## chlorine-terminated Si(001)-2×1 surface with SB steps in the rebonded configuration, reaction H(g) + Cl* → HCl(g) (abstraction by a radical) at a surface Si atom that is rebonded to a step, 4.73 nm² cell
HSE06-D3(BJ)//r2SCAN+rVV10 with a CCSD(T) cluster correction results
remark: not checked against measurements
energy of adsorption before reaction, with negative values for bound states: -0.03 eV
energy of reaction between isolated reactants and isolated products: -0.38 eV
product-complex energy relative to the separated reactants (products adsorbed, not yet desorbed): -0.52 eV
product desorption energy: 0.14 eV

## α-cristobalite SiO<sub>2</sub>(101) with single silanols (one OH per surface Si) at 4.9 per nm², reaction O-H* + AlMe2(OiPr) → O-AlMe(OiPr)* + CH4 (first ligand exchange), 1.63 nm² cell
RPBE//r2SCAN+rVV10 results
remark: not checked against measurements
energy of adsorption before reaction, with negative values for bound states: -0.42 eV
energy of reaction between isolated reactants and isolated products: -2.16 eV
product-complex energy relative to the separated reactants (products adsorbed, not yet desorbed): -2.05 eV
product desorption energy: -0.11 eV

## clean Si(001) 2×1, reaction Si2H6(g) → Si2H5* + H* (dissociative adsorption; Si2H5 goes to the Ge atom and H to the Si atom) at neighbouring atoms of two dimers in one row (bare Si and bare Ge), 2.36 nm² cell
RPBE//r2SCAN+rVV10 results
remark: not checked against measurements
energy of adsorption before reaction, with negative values for bound states: 0.16 eV

## otherwise hydrogen-covered 4H-SiC(000-1), reaction C3H8(g) → CH(CH3)2* + H* (dissociative adsorption) at two neighbouring top atoms (bare C and bare C), 0.98 nm² cell
rev-vdW-DF2//r2SCAN+rVV10 results
remark: not checked against measurements
energy of adsorption before reaction, with negative values for bound states: -0.31 eV
reaction energy relative to the separated reactants: -3.08 eV

## NH<sub>2</sub>/NH-terminated β-Si<sub>3</sub>N<sub>4</sub>(0001) (6.0 NH<sub>2</sub> nm⁻², 6.0 NH nm⁻²), reaction N-H* + WF6 → N-WF5* + HF (first ligand exchange), 1.50 nm² cell
RPBE//r2SCAN+rVV10 results
remark: not checked against measurements; other bonds change too
energy of adsorption before reaction, with negative values for bound states: 0.32 eV
energy of reaction between isolated reactants and isolated products: -0.04 eV
product-complex energy relative to the separated reactants (products adsorbed, not yet desorbed): 0.49 eV
product desorption energy: -0.53 eV

## Ge(111), with one Cl on each top Ge atom, etch step (*Ge)3GeCl + Cl(g) → (*Ge)2GeCl2 + *Ge• (Cl• breaking the Ge-Ge back bond), 1.25 nm² cell
rev-vdW-DF2//r2SCAN+rVV10 results
remark: not checked against measurements; without the halogen atom's spin-orbit coupling
energy of adsorption before the reaction step (negative if bound): -0.40 eV